First-principles data

With r²SCAN, we obtain for a neutral carbon vacancy defect (Vac_C) (site 2 of 6) in GeSi3C3Sn (P3m1) (supercell size: 48 atoms) an electronic density of states near the Fermi level (within about 0.4 eV) of 0.117 states/eV per atom.